Within r2SCAN molecular dynamics, one impact of a neutral 25 eV Kr atom on bare W(110) (incident along the normal, on a line that passes 0.87 Å from W at the top and 0.84 Å from W 2.1 Å below the top, slab at 0 K, depths below the host's highest atom, negative above it) (remark: one trajectory, not a mean) is found to have a gain in potential energy (at 1.3 fs) of -0.04 eV, a gain in potential energy (at 9.8 fs) of -0.03 eV, a gain in potential energy (at 18.4 fs) of 0.15 eV, a gain in potential energy (at 27 fs) of 1.13 eV, a gain in potential energy (at 36.2 fs) of 7.33 eV and a gain in potential energy (at 42.9 fs) of 15.12 eV.

Within r2SCAN, an H atom (neighbours Ga at 1.59 Å (which has 3 O), In at 1.99 Å (4 O); nearest O at 2.56 and 2.64 Å) at an O vacancy holding two H (charge 0; as two H on metals; the missing O was bonded to 2 In and 1 Ga; nearest metals Ga at 1.8 Å, In at 2.1 Å, In at 2.5 Å, Ga at 3.0 Å and Zn at 3.0 Å) in amorphous mixed oxide of indium, gallium and zinc in the atomic proportions 2:3:1 (remark: such values missed their lab check, which had only other elements; a learned potential made the glass) is found to have a quadrupole coupling C_Q of ²H of 0.089 MHz and a field-gradient asymmetry η of 0.09.

Within TASK on r2SCAN geometries, InAlP2 (P-4m2) with Cd on 3.12% of the Al sites (3.4×10²⁰ cm⁻³) (ordered alloy, periodic array of neutral dopants, at the undoped r2SCAN lattice, no spin-orbit coupling) (remark: not checked against measurements) is found to have a number of free holes per dopant of 1.

polar orthorhombic (Pca21) Hf$_{0.5}$Zr$_{0.5}$O$_{2}$ with Mg on 6.25% of the cation sites and compensating vacancies on 3.12% of the O sites (film constrained in plane to the (111) net of the polar phase, biaxially strained by -2%, own lowest-energy orientation, alloy modeled by one Hf$_{15}$Zr$_{15}$Mg$_{2}$O$_{62}$ SQS) was studied in PBEsol (remark: not checked against measurements), where its shortest edge of the pseudocubic cell equals 5.016 Å, its middle edge of the pseudocubic cell equals 5.033 Å and its longest edge of the pseudocubic cell equals 5.182 Å.

the reaction MoH2Cp2* → MoH2(cyclo[CCHCHCHCH])(Cp)* + H* on Si-terminated tetragonal MoSi2(112) precovered with 19.4 Mo per nm² (1.65 nm² cell) was studied in rev-vdW-DF2 (remark: this method missed its lab check on clean surfaces' barriers), where its energy of the transition state relative to the gas-phase reactant equals -4.02 eV.

Within LAK on r2SCAN geometries, a Ga atom (bonded to 4 O; 3.16 Å from the defect) at interstitial H (charge +1; as a hydroxyl; nearest metals Ga at 2.5 Å, Ga at 2.6 Å, Ga at 2.6 Å, Ga at 3.1 Å and Ga at 3.2 Å) in amorphous In-Ga-Zn oxide (In:Ga:Zn = 1:4:1) (remark: such values missed their lab check; a learned potential made the glass) is found to have a quadrupole coupling C_Q of ⁷¹Ga of 18.0 MHz.

the gas-phase ligand exchange SiCl(CH3)3 + GeH4 → SiH(CH3)3 + GeH3Cl was studied in ωB97X-D3(BJ), where its reaction entropy at 298 K and 1 bar equals 15.6 J/(mol K) and its zero-point contribution to the reaction enthalpy equals 3.4 kJ/mol.

Within DD-r2SCAN, Fe on La's site in hexagonal La2O3 (space group P-3m1) (net spin 7 μB at charge +2 and 6 μB at charge +1) (remark: one vibration describes it poorly; such values missed their lab check) is found to have a Huang Rhys factor (charge +2, from the geometry of charge +1) of 52, an effective phonon energy (charge +2, along the +2/+1 configuration coordinate) of 16 meV, a Huang Rhys factor (charge +1, from the geometry of charge +2) of 57, an effective phonon energy (charge +1, along the +2/+1 configuration coordinate) of 20 meV and an emission width at 0 K (electron capture at charge +2) of 0.44 eV.

Within r2SCAN, Cl on O's site next to Si on Zr's site in monoclinic ZrO2 (space group P21/c) (charge -1, at a 3-fold site of O, C1 symmetry, atom: the defect's Si, with 3 O as neighbours) is found to have a single-atom (Einstein) wavenumber (stiffest axis, with all other atoms held) of 534 cm-1, a single-atom (Einstein) wavenumber (middle axis, with all other atoms held) of 478 cm-1 and a single-atom (Einstein) wavenumber (softest axis, with all other atoms held) of 425 cm-1.

Within PBEsol, the band of the antisymmetric deformation of CH3 bonded to N (12 modes per cell) at the reacting site after the step Zn-O-H* + Hf(NMe2)4 → Zn-O-Hf(NMe2)3* + HNMe2 (earlier: ZnMe2 binds at O-H and loses Me as CH4, then H2O replaces the grafted group's Me with OH, releasing CH4) on SiO$_{2}$(101) (α-cristobalite, 4.9 single silanols/nm²) (in-plane cell area of 1.6 nm²) (remark: not checked against measurements; the product may have lower forms) is found to have an infrared intensity (per cell, field normal to the surface) of 32 km/mol.

An Y$_{\mathrm{Zr}}$-H$_{\mathrm{i}}$ pair in ordered Hf$_{0.5}$Zr$_{0.5}$O$_{2}$ (space group Pc, monoclinic) (total magnetization (μB): 1 for q = -1, 0 for q = -2, metastable minimum for q = -1) was studied in DD-r2SCAN (remark: one charge is never the lowest (negative U); such values missed their lab check), where its emission width at 0 K (electron capture at charge -1) equals 0.64 eV.

The reaction O-TaCl4* + H2O → O-TaCl3(OH)* + HCl (co-reactant's ligand exchange; following O-H* + TaCl5 → O-TaCl4* + HCl; the grafted Ta is bonded to two O of the surface) on monoclinic HfO$_{2}$(-111) hydroxylated to 2.3 terminal OH/nm² and 2.3 bridging OH/nm² (in-plane supercell area of 1.31 nm²) was studied in r2SCAN+rVV10 (remark: not checked against measurements; includes a rearrangement of the surface; the reference surface relaxed to a lower form; the surface rearranged as it relaxed), where its adsorption energy before reaction (negative if bound) equals -1.49 eV.

Within PBEsol on HSE06 geometries, a Ca$_{\mathrm{Al}}$-Ca$_{\mathrm{Al}}$ pair in wurtzite aluminum nitride (net charge 0, spin quantum number 1, approx. C1 local symmetry) is found to have a net spin on all the Al atoms of 0.03 electrons, a net spin on all the Ca atoms of 0.10 electrons and a net spin on all the N atoms of 1.87 electrons.

Within r2SCAN+rVV10, one Nb atom on a substrate-free 1H-MoSe$_{2}$ single layer with an isolated Se vacancy in the upper atomic plane of Se (remark: not checked against measurements; from below, a trap on the path costs more to leave; the highest hop lies on one face, not in the crossing; assumes that the spin changes freely) is found to have a barrier to pass through the sheet from where it lands (from above) of 3.68 eV and a barrier to pass through the sheet from where it lands (from below) of 0.56 eV.

Within ωB97M-V//r2SCAN+rVV10, the reaction Sn* + 4 F* + 3 Ga(NMe2)3(g) → Sn vacancy + SnF(NMe2)3(g) + 3 GaF(NMe2)2(g) at a top Sn atom (originally bonded to 5 O and 1 F) on fluorinated rutile SnO$_{2}$(110) slab with 9.3 surface F per nm² (surface area of 1.29 nm² per cell) (remark: r2SCAN+rVV10 missed its lab check on which materials etch; sensitive to the slab's thickness) is found to have an overall reaction energy per atom removed of 5.28 eV.

Within PBEsol ΔSCF on r2SCAN+rVV10 geometries, a Cl atom (bonded to Ge, and to Cu of the surface; one of 2 alike) of intact adsorbed GeCl2 on clean Cu(111) (adsorbed at an areal density of 1.14/nm²) (remark: its lab check passed, but had no case like this; at best metastable, as a reacted form is lower) is found to have a core-level Cl 2p3/2 binding energy (from the Fermi level, calibrated to one measured line) of 198.43 eV.

gaseous PtMe3 (name: trimethylplatinum) was studied in G0W0@ωB97X-D3(BJ)//ωB97X-D3(BJ) (remark: not checked against measurements), where its binding energy of occupied level 7 (counted from the highest, with levels of like energy grouped) equals 11.1 eV, its binding energy of occupied level 8 (counted from the highest, with levels of like energy grouped) equals 11.6 eV, its binding energy of occupied level 9 (counted from the highest, with levels of like energy grouped) equals 12.1 eV, its binding energy of occupied level 10 (counted from the highest, with levels of like energy grouped) equals 12.2 eV, its binding energy of occupied level 11 (counted from the highest, with levels of like energy grouped) equals 12.6 eV and its binding energy of occupied level 12 (counted from the highest, with levels of like energy grouped) equals 13.7 eV.

Within transition-state theory on RPBE with r2SCAN+rVV10's prefactor, a single Cu adatom at an A step (with a square microfacet) of Mg(0001) (remark: the same calculation in r2SCAN+rVV10 missed its lab check on barriers; the adatom is metastable, as it's lower once it enters or rearranges the surface; the prefactor is assumed, and may be tenfold off; only a scale, as the barrier is under 3 kT) is found to have a rate per path of descending the step by exchange (25 °C) of 6.9e+11 s⁻¹, a rate per path of descending the step by exchange (100 °C) of 7.7e+11 s⁻¹, a rate per path of descending the step by exchange (250 °C) of 8.7e+11 s⁻¹ and a rate per path of descending the step by exchange (400 °C) of 9.3e+11 s⁻¹.

a free-standing (010) film of 6 cation layers cut from polar orthorhombic (Pca21) Hf0.5Zr0.5O2 (polar axis c, Hf and Zr in alternate planes, 2×1 cell, bare, doped with 1 Sr for Hf and 1 O vacancy per 53 Å² cell, dopants in the middle layers) was studied in r2SCAN+rVV10 (remark: not checked against measurements; includes a lasting rearrangement of the host), where its mean change on doping in the bond vectors of cation layer 1 (counted from the surface, mean of both faces) equals 0.15 Å, its mean change on doping in the bond vectors of cation layer 2 (counted from the surface, mean of both faces) equals 0.28 Å and its mean change on doping in the bond vectors of cation layer 3 (counted from the surface, mean of both faces) equals 0.21 Å.

Within r2SCAN, a freestanding 0.57 nm (001) film of tantalum phosphide (TaP) (space group I4$_{1}$md, tetragonal) (non-symmetric slab, 4 layers of atoms, tantalum-terminated upper face decorated with ordered oxygen adatoms (9 nm⁻²), at 300 K, current parallel to the more resistive <100> axis in the film plane) (remark: not checked against measurements) is found to have a ballistic conductance per width (Fermi level shifted by -0.2 eV) of 2.88 G₀/nm, a ballistic conductance per width (Fermi level shifted by -0.1 eV) of 2.79 G₀/nm, a ballistic conductance per width (Fermi level shifted by +0.1 eV) of 2.95 G₀/nm and a ballistic conductance per width (Fermi level shifted by +0.2 eV) of 3.07 G₀/nm.

Within HSE06, O interstitial in amorphous In-Ga-Zn-O (In:Ga:Zn = 3:1:1) (mean over 3 sites with 2 In + 1 Ga + 1 Zn around the defect's anion) (remark: a learned potential made the glass; not checked against measurements; it may sooner change its charge at most sites; a lower hop is often missed) is found to have a lowest single-hop barrier (charge -2, the spare oxide ion moves on) of 0.66 eV.

Within r2SCAN on HSE06 geometries, Ti$_{\mathrm{i}}$ in diamond cubic silicon (space group Fd-3m, cubic) (charge 0, spin 1, about C3v symmetry, nucleus: Si with 4 Si at 2.35 to 2.42 Å and 1 Ti at 2.75 Å, 2.75 Å from the atom with the most spin, mean of 3 alike) (remark: the ground state is unsure) is found to have a net spin on the atom (in its Voronoi cell) of 0.097 electrons.

Within LDA, (Ba, Mo)-codoped t-HfO$_{2}$ (P42/nmc) with dopants on 3.12% and 3.12% of cation sites, respectively (stress-free, Hf$_{30}$BaMoO$_{64}$ SQS supercell, one configuration) (remark: not checked against measurements) is found to have a shortest edge of the pseudocubic cell of 5.033 Å, a middle edge of the pseudocubic cell of 5.047 Å and a longest edge of the pseudocubic cell of 5.143 Å.

the sublimation Al2(C8H18As)2(Et)4(s) → Al2(C8H18As)2(Et)4(g) (C8H18As has SMILES CC(C)(C)[As-]C(C)(C)C) (molecular solid, space group: P2/c, formula units per primitive cell: 2, packing: hypothetical, from the In analog) was studied in PBE0-D4//rev-vdW-DF2 (remark: the same calculation in rev-vdW-DF2 missed its lab check on differences between like compounds), where its static sublimation energy (no vibrations) equals 122.2 kJ/mol, its sublimation enthalpy at 298 K (estimated as the static energy minus 2RT) equals 117.2 kJ/mol and its D4 dispersion part of the static sublimation energy equals 150.0 kJ/mol.